Computed values

Sr₂HfTaO₆ in P4/mmm, shear strain of +2.25% between the [001] and [110] directions
functional: DFT-PBE
average nearest-neighbour interatomic distance: 2.208 Å
shortest O–neighbor distance in the first coordination shell: 2.025 Å
longest O bond length in the first coordination shell: 2.087 Å

Ge₅SiN₈ in F4̄3m, (001) biaxial strain, ε∥ = -3%, ε⊥ = 0
functional: DFT-PBEsol
average nearest-neighbour interatomic distance: 1.841 Å
shortest N–neighbor distance in the first coordination shell: 1.774 Å
longest N bond length in the first coordination shell: 1.999 Å

In₂SbBr in P6̄m2, in the In₂AsBr lattice
functional: rev-vdW-DF2
average nearest-neighbour interatomic distance: 2.907 Å
avg. NN distance at the Sb site (3 neighbors): 2.833 Å

Mo3ReS8 in Pmm2, +1.5% uniaxial strain along [010], other dimensions held
functional: PBE+D3(BJ)
average nearest-neighbour interatomic distance: 2.394 Å
shortest Mo–neighbor distance in the first coordination shell: 2.398 Å
longest Mo bond length in the first coordination shell: 2.440 Å

c-boron arsenide, (001) biaxial strain, ε∥ = -2.4%, ε⊥ = 0
functional: DFT-PBE
average nearest-neighbour interatomic distance: 2.054 Å
shortest B–neighbor distance in the first coordination shell: 2.054 Å
longest B bond length in the first coordination shell: 2.054 Å

β-Ge3N4 in P63/m, +2.25% uniaxial strain along [1-100], other dimensions held
functional: DFT-PBEsol
average nearest-neighbour interatomic distance: 1.849 Å
shortest Ge–neighbor distance in the first coordination shell: 1.847 Å
longest Ge bond length in the first coordination shell: 1.870 Å

Mn5FeSn2 in Amm2, +2% uniaxial strain along [010], other dimensions held
functional: DFT-PBEsol
average nearest-neighbour interatomic distance: 2.489 Å
shortest Sn–neighbor distance in the first coordination shell: 2.699 Å
longest Sn bond length in the first coordination shell: 2.742 Å

Co₃Au₃PdZn in P4mm, in the Co₃Pt₃PdZn lattice
functional: DFT-PBEsol
average nearest-neighbour interatomic distance: 2.605 Å
avg. NN distance at the Au site (12 neighbors): 2.662 Å